Computed values

Within HISS, the (001) surface of Sc3GeTe2 (space group Fddd) (12.0 Å film) is found to have a computed VBM–CBM gap of 0.00 eV. Ge substituting for Al (next to 3 P and 1 Sb) in ordered Ga0.5Al0.5P0.75Sb0.25 (space group No. 156) (with 25% germanium) was studied in LDA (remark: doubtful), where its total spin magnetic moment of the cell equals 0.258 μ_B and its highest spin magnetic moment among all atomic sites equals 0.139 μ_B. Within r2SCAN, a (110) slab of neptunium diantimonide (NpSb2) (space group No. 64) (4.3 Å thick film) is found to have an E_vac − E_F of 4.12 eV. the WIr2Ga (110) surface (space group No. 123) (10.0 Å thick film) was studied in HSEsol+SOC (remark: doubtful: it includes the strain energy of another functional's geometry), where its surface energy per unit area equals 3.06 J m-2. Within HSE06, the (100) surface of Mg2Ru2P (space group P4/mbm) (12.0 Å film) (remark: doubtful: it includes the strain energy of another functional's geometry) is found to have a surface energy per unit area of 1.92 J m-2. Ni5Ag3 (space group No. 65) was studied in AM05+SOC, where its magnetization M equals 0.25 μB per atom. A neutral Ta-on-Nb antisite in TiTaNb2Co8 (space group P-4m2) (24-atom cell, from the pure elements) was studied in MACE-MPA-0 (machine-learned potential), where its energy of formation equals -0.19 eV. Within HSE06, Ba substituting for K in K2H6SnO6 (space group R-3) (1 in 8) is found to have a computed widest DOS gap near the Fermi level E_F of 5.296 eV and a computed HOMO-LUMO gap of 0.000 eV. Within PBEsol, the (11-20) surface of MnFe2Ni (space group P3m1) (7.3 Å film) (remark: doubtful) is found to have a DOS within ~0.2 eV of E_F of 1.303 states/eV per atom, a spin polarization ratio near the Fermi energy of -6.52 % and a highest spin magnetic moment among all atomic sites of 3.316 μ_B. Within r2SCAN, Cd substituting for In (8-fold site) in Y3In4 (space group No. 148) (1 of 16 replaced) is found to have a DOS within ~0.4 eV of E_F of 0.592 states/eV per atom. Within r2SCAN, the Mg3Au2Zn2 (100) surface (space group No. 65) (10.1 Å thick film) is found to have an average nearest-neighbor distance ⟨d_NN⟩ of 2.657 angstrom, a separation of the film's two opposite outermost atomic planes of 8.662 angstrom and a minimum distance between any two atoms of 2.445 angstrom. calcite-type indium(III) borate (space group No. 167) was studied in PBEsol, where its ΔE_f equals -2.10 eV per atom. Within PBEsol, Ti3S (space group No. 63) is found to have a K_0 of 153 GPa. The (10-10) surface of Ca2PbBr6 (space group P-31m) (18.9 Å film) was studied in SG4 (remark: doubtful: it includes the strain energy of another functional's geometry), where its surface energy per unit area equals 0.29 J m-2. ScNbCo2Sb2 (space group No. 31) was studied in PBEsol, where its ΔE_f equals -0.67 eV per atom. the ordered Ga0.2Al0.8P0.2As0.8 (010) surface (space group No. 8) (8.0 Å thick film) was studied in rSCAN (remark: doubtful: it includes the strain energy of another functional's geometry), where its surface energy per unit area equals 0.85 J m-2. Ta2Mo (space group No. 139) was studied in r2SCAN, where its lattice constant a equals 3.230 angstrom and its lattice parameter c equals 9.840 angstrom. NbMoCr2C2 (space group No. 99) was studied in HSE06, where its computed VBM–CBM gap equals 0.00 eV. Within r2SCAN, FePtCu (space group No. 44) is found to have a lattice constant a of 2.711 angstrom, a unit-cell parameter b of 3.673 angstrom and a lattice parameter c of 7.923 angstrom. Within EAM (force field), Fe2Pt2Ni5 (space group No. 12) is found to have a frequency of the lowest Γ-point optical mode (negative values denote imaginary frequencies) of 65.30 cm-1. the Ca3MnGa3Ge2 (10-10) surface (space group No. 189) (6.0 Å thick film) was studied in HISS, where its magnetization M equals 0.47 μB per atom. Mo2P3 (space group No. 12) was studied in HISS, where its computed VBM–CBM gap equals 0.00 eV. Within HSE06, a neutral missing Cu atom in NiCu2Al4 (space group No. 139) (28-atom cell, chemical potentials of the pure elements) (remark: doubtful: it includes the strain energy of another functional's geometry) is found to have an energy of formation of 0.42 eV. Within PET-MAD-S 1.6 (machine-learned potential), a neutral Pt interstitial in La3PtSi3 (space group No. 2) (28-atom cell, chemical potentials of the pure elements) is found to have an energy of formation of -0.15 eV.